Calculated properties

| compound | symmetry | theory | result |
|---|---|---|---|
| C$_{8}$H$_{12}$MgN$_{2}$O$_{8}$ | No. 14 | r2SCAN+rVV10 | elastic stiffness C11 52.4 GPa; elastic stiffness C12 44.8 GPa; elastic stiffness C13 13.9 GPa; elastic stiffness C22 120 GPa; elastic stiffness C23 11.0 GPa; elastic stiffness C33 41.9 GPa |
| Al3AsTe3 | Cm | r2SCAN+rVV10 | elastic stiffness C44 30.9 GPa; elastic stiffness C55 26.3 GPa; elastic stiffness C66 17.4 GPa; elastic stiffness C15 -2.0 GPa; elastic stiffness C25 5.7 GPa; elastic stiffness C35 -10.6 GPa |
| Au$_{4}$Nb$_{5}$Si$_{4}$ | No. 87 | r²SCAN | elastic stiffness C16 9.8 GPa |
| C$_{3}$H$_{9}$Al$_{3}$NO$_{14}$P$_{3}$ | No. 9 | r2SCAN+rVV10 | elastic stiffness C44 32.0 GPa; elastic stiffness C55 30.2 GPa; elastic stiffness C66 25.7 GPa; elastic stiffness C15 -2.3 GPa; elastic stiffness C25 -5.0 GPa; elastic stiffness C35 -3.9 GPa |
| O$_{8}$SeTi$_{3}$ | No. 1 | r²SCAN | elastic stiffness C24 4.2 GPa; elastic stiffness C25 -3.3 GPa; elastic stiffness C26 6.6 GPa; elastic stiffness C34 12.7 GPa; elastic stiffness C35 -23.1 GPa; elastic stiffness C36 -7.5 GPa |
| Ca$_{2}$Ir$_{2}$Sn | No. 15 | r²SCAN | elastic stiffness C46 2.0 GPa |
| Se$_{4}$VW | No. 187 | r2SCAN+rVV10 | elastic stiffness C11 172 GPa; elastic stiffness C12 43.4 GPa; elastic stiffness C13 11.0 GPa; elastic stiffness C33 46.0 GPa; elastic stiffness C44 12.6 GPa |
| C14H16 | P-1 | r2SCAN+rVV10 | elastic stiffness C11 22.1 GPa; elastic stiffness C12 5.6 GPa; elastic stiffness C13 4.4 GPa; elastic stiffness C22 30.9 GPa; elastic stiffness C23 4.6 GPa; elastic stiffness C33 20.5 GPa |